Calculated properties

compound & method & remark & result \\
\hline
Σ21 (541)[-111] symmetric tilt grain boundary in fcc Cu & PBEsol + Landauer transport & the same calculation in r2SCAN missed its lab check & AR 0.114 fΩ m²; mean electron reflectivity 11.7 %; Landauer G/A 1.027 ×10¹⁵ S/m² \\
Σ33 (714)[11-2] symmetric tilt grain boundary in bcc W & LAK + Landauer transport & the same calculation in r2SCAN missed its lab check & AR 1.62 fΩ m²; mean electron reflectivity 54.3 %; Landauer G/A 0.3363 ×10¹⁵ S/m² \\
Σ5 (110)/(7-10)[001] asymmetric tilt grain boundary in fcc Ir & PBEsol+SOC + Landauer transport & the same calculation in r2SCAN missed its lab check; may not be converged & AR 0.710 fΩ m²; 1 − T̄ for electrons incident from the (110) grain (T̄ = mean transmission probability) 57.6 %; 1 − T̄ for electrons incident from the (7-10) grain (T̄ = mean transmission probability) 57.8 %; Landauer G/A 0.8138 ×10¹⁵ S/m² \\
Σ19 (116)[1-10] symmetric tilt grain boundary in fcc Al & PBEsol + Landauer transport & the same calculation in r2SCAN missed its lab check; a lower structure may exist & AR 0.295 fΩ m²; mean electron reflectivity 31.1 %; Landauer G/A 1.056 ×10¹⁵ S/m² \\
the Σ27 (552)[1-10] symmetric tilt grain boundary in CsCl-type RuAl & LDA + Landauer transport & the same calculation in r2SCAN missed its lab check on pure metals' clean boundaries; its magnetic state is unsure & AR 1.25 fΩ m²; mean electron reflectivity 63.3 %; Landauer G/A 0.5054 ×10¹⁵ S/m² \\
the Σ3 (55-4)/(-1-18)[1-10] asymmetric tilt grain boundary in bcc Mo & r²SCAN + Landauer transport & this method missed its lab check; may not be converged & AR 0.791 fΩ m²; 1 − T̄ for electrons incident from the (55-4) grain (T̄ = mean transmission probability) 48.6 %; 1 − T̄ for electrons incident from the (-1-18) grain (T̄ = mean transmission probability) 49.8 %; Landauer G/A 0.6216 ×10¹⁵ S/m² \\
(31-41) twin boundary in hexagonal close-packed ruthenium & PBEsol + Landauer transport & the same calculation in r2SCAN missed its lab check & AR 0.817 fΩ m²; mean electron reflectivity 54.7 %; Landauer G/A 0.6691 ×10¹⁵ S/m² \\